{"formula": "Zr3Nb3Ir2", "sg": "Pmm2", "case": "+2.25% shear strain between [100] and [001]", "xc": "HSE06 hybrid DFT", "density of states within about 0.2 eV of the Fermi level [states/eV per atom]": 0.612, "energy relative to the unstrained cell [meV/atom]": 1.023, "shear stress [GPa]": 0.827}
{"formula": "delta′-NbN", "sg": "P63/mmc", "case": "+2.25% shear strain between [0001] and [1-100]", "xc": "HSE06 hybrid DFT", "density of states within about 0.2 eV of the Fermi level [states/eV per atom]": 0.138, "energy relative to the unstrained cell [meV/atom]": 3.920, "shear stress [GPa]": 5.316}
{"formula": "Ni3P2", "sg": "P-4m2, no. 115", "case": "+3% [100] uniaxial strain, lateral dimensions fixed", "xc": "r2SCAN meta-GGA", "density of states within about 0.2 eV of the Fermi level [states/eV per atom]": 0.748, "energy relative to the unstrained cell [meV/atom]": 7.367, "uniaxial stress, positive in tension [GPa]": 6.087}
{"formula": "Fe3GeSn2", "sg": "P6/mmm, no. 191", "case": "up-up-down magnetic order", "xc": "mTASK", "remark": "doubtful", "density of states within about 0.2 eV of the Fermi level [states/eV per atom]": 0.532}
{"formula": "Mg5Zr3", "sg": "I4/mmm, no. 139", "xc": "HSE06 hybrid DFT", "density of states within about 0.2 eV of the Fermi level [states/eV per atom]": 0.793}
{"formula": "CaCoGa4Ni2", "sg": "R-3m, no. 166", "xc": "r2SCAN meta-GGA", "density of states within about 0.2 eV of the Fermi level [states/eV per atom]": 0.499}
{"formula": "As5Ga2InY2", "sg": "I4mm, no. 107", "xc": "OFR2", "density of states within about 0.2 eV of the Fermi level [states/eV per atom]": 0.329}
{"formula": "LaRu2Si", "sg": "Cmcm", "xc": "DFT (PBEsol)", "density of states within about 0.2 eV of the Fermi level [states/eV per atom]": 0.628}
{"formula": "Ni2AuZn", "sg": "I4/mmm", "xc": "r2SCAN meta-GGA", "remark": "doubtful: the average over energy may be far from the value at the Fermi level itself, and can even change the other way", "density of states within about 0.2 eV of the Fermi level [states/eV per atom]": 0.831}
{"formula": "FeIn3Ir4", "sg": "P4/mmm, no. 123", "case": "biaxially strained by +2.4% in the (001) plane", "xc": "DFT (PBEsol)", "density of states within about 0.2 eV of the Fermi level [states/eV per atom]": 0.479, "spin polarisation near the Fermi level [%]": -34.80, "largest spin moment on one atom [μB]": 3.208, "orbital moment of the most magnetic element [μB]": 0.092, "energy relative to the unstrained cell [meV/atom]": 8.409, "mean in-plane stress, positive in tension [GPa]": 2.695}
{"formula": "FeInNV2", "sg": "P4/mmm, no. 123", "case": "at the lattice parameters of FeCo2InN", "xc": "rMGGAC", "density of states within about 0.2 eV of the Fermi level [states/eV per atom]": 0.611, "spin polarisation near the Fermi level [%]": -35.50, "largest spin moment on one atom [μB]": 2.246}
{"formula": "CdIr5La2Pt", "sg": "Cm, no. 8", "case": "under 20 GPa", "xc": "vdW-DF-cx", "density of states within about 0.2 eV of the Fermi level [states/eV per atom]": 0.876}
{"formula": "In2AgAu3Sn3", "sg": "P3m1", "case": "+6.75% shear strain between [11-20] and [0001]", "xc": "OFR2", "remark": "doubtful", "density of states within about 0.2 eV of the Fermi level [states/eV per atom]": 0.317}
{"formula": "BaCa3Sr2", "sg": "P4/mmm, no. 123", "case": "+2% equibiaxial strain in (100), other strain components zero", "xc": "r2SCAN meta-GGA", "density of states within about 0.2 eV of the Fermi level [states/eV per atom]": 1.491, "energy relative to the unstrained cell [meV/atom]": 3.293, "mean in-plane stress, positive in tension [GPa]": 0.471}
{"formula": "MnP-type WP", "sg": "Pnma", "case": "-0.75% uniaxial strain along [010]", "xc": "MS0", "density of states within about 0.2 eV of the Fermi level [states/eV per atom]": 0.371}
{"formula": "SrMnAgP", "sg": "P4/nmm", "xc": "r2SCAN meta-GGA", "density of states within about 0.2 eV of the Fermi level [states/eV per atom]": 0.466, "spin polarisation near the Fermi level [%]": -34.56, "largest spin moment on one atom [μB]": 2.294}
{"formula": "CCo2RhZn", "sg": "P4/mmm, no. 123", "xc": "DFT (PBEsol)", "density of states within about 0.2 eV of the Fermi level [states/eV per atom]": 0.731, "spin polarisation near the Fermi level [%]": -58.49, "largest spin moment on one atom [μB]": 0.507, "magnetocrystalline anisotropy (positive for an easy axis) [meV/atom]": -0.029, "magnetocrystalline anisotropy per volume (positive for an easy axis) [MJ/m³]": -0.425, "orbital moment of the most magnetic element [μB]": 0.001}
{"formula": "Ni3AgSn2Sb", "sg": "Cm", "case": "at 12 GPa", "xc": "WC", "density of states within about 0.2 eV of the Fermi level [states/eV per atom]": 0.426}
{"formula": "EuCo4As3", "sg": "P4/mmm", "case": "on the lattice of EuCo4P3", "xc": "r2SCAN meta-GGA", "density of states within about 0.2 eV of the Fermi level [states/eV per atom]": 0.459, "spin polarisation near the Fermi level [%]": 8.16, "largest spin moment on one atom [μB]": 6.448}
{"formula": "Hf4N5", "sg": "C2/m", "xc": "N12", "density of states within about 0.2 eV of the Fermi level [states/eV per atom]": 0.177}
{"formula": "As2AuCuO2Se2", "sg": "P-4m2, no. 115", "xc": "WC", "density of states within about 0.2 eV of the Fermi level [states/eV per atom]": 0.121}
{"formula": "cobalt carbodiimide", "sg": "P6_3/mmc, no. 194", "xc": "PBEsol+SOC", "density of states within about 0.2 eV of the Fermi level [states/eV per atom]": 0.381}
{"formula": "NiPt2Ta", "sg": "Pmmn, no. 59", "xc": "SCAN", "density of states within about 0.2 eV of the Fermi level [states/eV per atom]": 0.512}
{"formula": "AgPt2Ru3", "sg": "Cm, no. 8", "case": "biaxially strained by +1% in the (001) plane", "xc": "DFT (PBEsol)", "density of states within about 0.2 eV of the Fermi level [states/eV per atom]": 1.173, "energy relative to the unstrained cell [meV/atom]": 4.496, "mean in-plane stress, positive in tension [GPa]": 4.895}
{"formula": "CrRh5", "sg": "P4/mmm", "case": "+2.4% uniaxial strain along [100]", "xc": "r2SCAN+rVV10", "density of states within about 0.2 eV of the Fermi level [states/eV per atom]": 1.119}
{"formula": "Au2BiIn2", "sg": "P3m1, no. 156", "xc": "HLE17", "density of states within about 0.2 eV of the Fermi level [states/eV per atom]": 0.411}
{"formula": "AgIr5", "sg": "P4/mmm, no. 123", "case": "at the lattice parameters of Ir5Cu", "xc": "HSE06 hybrid DFT", "density of states within about 0.2 eV of the Fermi level [states/eV per atom]": 0.642}
{"formula": "CoNiAl2", "sg": "Fm-3m", "case": "on the lattice of NiAgAl2", "xc": "HSE06 hybrid DFT", "density of states within about 0.2 eV of the Fermi level [states/eV per atom]": 0.219, "spin polarisation near the Fermi level [%]": -0.37, "largest spin moment on one atom [μB]": 1.715}
{"formula": "MoSe4Ti", "sg": "Cmmm, no. 65", "xc": "r2SCAN+rVV10", "density of states within about 0.2 eV of the Fermi level [states/eV per atom]": 0.757}
{"formula": "HfIr6Ta", "sg": "Fm-3m, no. 225", "xc": "MS1", "density of states within about 0.2 eV of the Fermi level [states/eV per atom]": 0.513}
{"formula": "MnP-type rhodium germanide", "xc": "DFT (PBEsol)", "density of states within about 0.2 eV of the Fermi level [states/eV per atom]": 0.451}
{"formula": "Mo8Ni", "sg": "I4/mmm, no. 139", "xc": "DFT (PBEsol)", "density of states within about 0.2 eV of the Fermi level [states/eV per atom]": 1.093, "shear modulus (Hill average) [GPa]": 87.27, "Young's modulus (Hill average) [GPa]": 236.1, "elastic constant C11 [GPa]": 374.6, "elastic constant C12 [GPa]": 213.0, "elastic constant C13 [GPa]": 204.3}